Calculated properties

With DFT-PBE, we obtain for the neutral V_Ba defect in rhombohedral BaO3Ti (35-atom cell, μ_i = μ_i(pure element)) a formation energy of 8.60 eV. Calculations on the C_N defect (next to 2 Ge) in ordered Na0.5Li0.5GeSiN3 (Cm, no. 8) (5.56% C-doped) with HSE06@PBE (remark: doubtful) yield a calculated widest gap near the Fermi level of 2.251 eV. With DFT-PBEsol, we obtain for a LiMnPd2(110) slab (Fm-3m, no. 225) (4.3 Å slab) a spin polarisation near the Fermi level of -5.98 % and a largest spin moment on one atom of 3.908 μB. Calculations on a h-MgO(10-10) slab (9.1 Å slab) with hybrid DFT (HSE06) yield an ionization potential of 6.38 eV. As measured, MgO (Fm-3m) has an ionisation energy of 9.1 eV (UPS). With DFT (r2SCAN), we obtain for β-La a density of states within about 0.4 eV of the Fermi level of 1.643 states/eV per atom. Calculations on the Zn_Ga defect in Al3As3BiGa (R3m, no. 160) (substituted fraction x = 1/4) with DFT-PBEsol yield a calculated gap between filled and empty levels of 0.000 eV. With DFT-PBEsol, we obtain for F6K5Rb (C2/m, no. 12) a shear modulus (Hill average) of 17.29 GPa, a Young's modulus (Hill average) of 44.00 GPa, a highest zone-centre vibration of the computed cell of 255.7 cm⁻¹, an energy of mixing from KF and RbF in the Fm-3m structure of 3.656 meV/atom, a Poisson's ratio (Hill average) of 0.272 and a longitudinal speed of sound in a polycrystal of 4.411 km/s. With PET-OMAD-S (machine-learned potential), we obtain for ordered SnWS2Te1.5Se0.5 (P3m1, no. 156) (remark: doubtful: it includes the strain energy of another functional's geometry) a formation energy of -0.18 eV per atom. Calculations on O3SrTi (P63/mmc, no. 194) with hybrid DFT (HSE06) yield a calculated widest gap near the Fermi level of 3.348 eV and a calculated gap between filled and empty levels of 3.348 eV. Experiment gives O3SrTi (perovskite) a band gap of 3.2 eV (n-type anode, band-gap light photon energy). Calculations on a L12 Fe3Pt(111) slab (Pm-3m, no. 221) (4.2 Å slab) with EAM (force field) yield a surface energy of 2.10 J/m². Calculations on a B2Nb3(100) slab (P4/mbm, no. 127) (9.2 Å slab) with DFT-PBEsol yield a mean distance to the nearest neighbour of 2.153 Å, a distance between the film's outermost nuclei of 8.000 Å and a shortest distance between two atoms of 1.757 Å. With DFT-PBE, we obtain for the neutral H_i defect in CN2Nb2Ti (P-3m1, no. 164) (24-atom supercell) a density of states within about 0.4 eV of the Fermi level of 0.403 states/eV per atom. With DFT-PBE, we obtain for a NbSi6Ta2(001) slab (C222, no. 21) (13.2 Å slab) a work function of 4.19 eV. Calculations on a (100) surface slab of MoO2 (approx. thickness 9 Å, Se instead of the outermost O) with DFT-PBEsol yield a mean distance to the nearest neighbour of 2.020 Å, a height between the outermost atoms of 10.30 Å and a distance from a replaced site to the nearest atom of the rest of the film of 2.434 Å. Calculations on the In_W defect in ordered W0.5Mo0.5STe (P3m1, no. 156) (substituted fraction x = 1/4) with rVV10 yield a substitution energy of 3.07 eV. With TPSS, we obtain for a NaPSn(11-20) slab (P63mc, no. 186) (9.8 Å slab) an ionization potential of 3.72 eV. Calculations on 211 MAX phase AlCZr2 with PW91 yield a density of states within about 0.4 eV of the Fermi level of 0.404 states/eV per atom. Calculations on a 2D sheet of Bi2Sb4Te9 (C2/m, no. 12) (N = 2 layers) with PBE+D3(BJ) yield a cleavage energy of 0.46 J/m². Calculations on the neutral V_Se defect in ordered MoS1.5Se0.5 (Pm, no. 6) (36-atom supercell) with r2SCAN+D3(BJ) yield a mean outward shift of the defect site's first shell of neighbours of -0.019 Å and a largest shift of a host atom of 0.114 Å. With DFT-PBEsol, we obtain for the Zn_Tl defect in Li2MgTl (Fm-3m, no. 225) (25% Zn-doped) (remark: doubtful) a density of states within about 0.4 eV of the Fermi level of 0.348 states/eV per atom. Calculations on a L10 FeNi(110) slab (7.1 Å slab) with DFT-PBEsol yield a work function of 4.38 eV. With hybrid DFT (HSE06), we obtain for a (101) surface slab of LiMgN (approximately 12 Å thick) an ionization potential of 3.86 eV. With WC, we obtain for a wurtzite AsIn(10-10) slab (P63mc, no. 186) (14.9 Å slab) an electron affinity of 4.45 eV. Experimentally, AsIn (F-43m) has an electron affinity of 4.9 eV (300 K). Calculations on the Pb_Ag defect in AgAl3Cu (P3m1, no. 156) (substituted fraction x = 1/6) with DFT-PBEsol yield a density of states within about 0.4 eV of the Fermi level of 0.299 states/eV per atom.